CeHI2 (P6_3/mmc, no. 194); r2SCAN+D3(BJ); largest spin moment on one atom: 0.975 μB
ordered MgMnS1.5Se0.5 (R3m, no. 160); HSE06 hybrid DFT (remark: not the ground state); largest spin moment on one atom: 4.520 μB
EuAgTeF (P4/nmm, no. 129); LDA (VWN); largest spin moment on one atom: 6.792 μB
YbNi4Zn (F-43m, no. 216); BEEF-vdW (remark: 4f moments left out); largest spin moment on one atom: 0.144 μB